Simulation summary

Task: estimate the r2SCAN+rVV10 result for iPrOH adsorbed on hydroxylated monoclinic HfO2(-111), with 2.3 terminal OH, 2.3 bridging OH and 2.3 H2O per nm² (coverage 0.76 per nm², intact).
Answer: shortest O-Hf bond length between adsorbate and surface 2.31 Å, shortest H-bond length, O-H···O, measured from the adsorbate's H to the acceptor O 1.75 Å, largest adsorption-induced change in O-H bond length 0.024 Å and largest adsorption-induced change in C-O bond length 0.023 Å

Task: estimate the RPBE on rescaled r2SCAN geometries result for phosphorus trapped by the silicon vacancy in cobalt silicide CoSi2 (Fm-3m, cubic) (remark: not checked against measurements).
Answer: log10 of the vacancy-to-host-atom ratio at which half of the phosphorus is trapped at 100 °C -39.7, log10 of the vacancy-to-host-atom ratio at which half of the phosphorus is trapped at 400 °C -21.9 and log10 of the vacancy-to-host-atom ratio at which half of the phosphorus is trapped at 800 °C -13.6

Task: estimate the PBEsol + Kubo-Greenwood result for Mg randomly substituted for W in W (Im-3m, cubic) (12.0 per 100 lattice sites, atoms at rest, averaged over directions) (remark: spin-orbit coupling, which is left out, would probably raise it).
Answer: residual resistivity ρ0 76.7 uOhm cm and ρ_res/c (c = defect concentration) 6.4 μΩ cm per % of sites

Task: estimate the PBEsol result for Ca migration by the interstitial mechanism in anatase TiO2 (I41/amd) (path: the lowest for long-range travel, charge +2) (remark: a rival form or path lies close; not checked against measurements).
Answer: lowest principal value of the elastic dipole difference, saddle point minus orientation-averaged ground state (positive = expansive) -9.6 eV, second-largest eigenvalue of the migration dipole tensor P_sad − ⟨Pgs⟩, ground state averaged over its orientations, positive sign for dilation 4.3 eV and largest eigenvalue of ΔPij = Pij(saddle) − ⟨Pij(ground state)⟩ averaged over orientations (positive for lattice expansion) 17.4 eV

Q: What does rev-vdW-DF2 give for volume diffusion of carbon in copper (remark: the same calculation in r2SCAN missed its lab check)?
A: The energy of substitutional C relative to the lowest-energy C configuration there is 1.00 eV and the energy penalty for interstitial occupancy by C relative to its most stable state there is 0.00 eV.

Q: What does HSE06 on r2SCAN geometries give for a Zn atom (bonded to 4 O; 3.90 Å from the defect) at an O vacancy holding one H (charge +1; as H on metal; the missing O was bonded to 1 Ga and 3 Zn; nearest metals Ga at 1.9 Å, Zn at 2.0 Å, Zn at 2.5 Å, Zn at 2.6 Å and Zn at 3.5 Å) in amorphous oxide of Ga and Zn in the atomic ratio 1:2 (remark: such values missed their lab check; a learned potential made the glass)?
A: The C_Q (e²qQ/h) of ⁶⁷Zn is 23.4 MHz.

Q: What does ωB97M-V//r2SCAN+rVV10 give for ClF3 on alpha-cristobalite SiO2(101) bearing 4.9 surface F per nm² (coverage 0.61 per nm², intact) (remark: not checked against measurements)?
A: The Ead (negative values indicate attraction to the surface) is -0.31 eV.

Q: What does r2SCAN-D4/SMD//B3LYP-D4 give for the aqueous oxidation of the Ge-Si bond of GeH3-SiH3 (a cluster model of SiGe) by H2SO5 (3 further explicit waters, etchant at 1 mol/L, its parts already together, one-step oxidation) (remark: this method missed its lab check)?
A: The free energy of the pre-reaction complex with respect to the isolated reactants at 25 °C is 30.5 kJ/mol, the relative Gibbs energy of the TS referenced to separated reactants (Ge-O forms, Si-O forms, Ge-Si breaks, O-O breaks, 2 H transfers, 25 °C) is 87.9 kJ/mol and the ΔG of the product complex vs. separated reactants (25 °C) is -411.2 kJ/mol.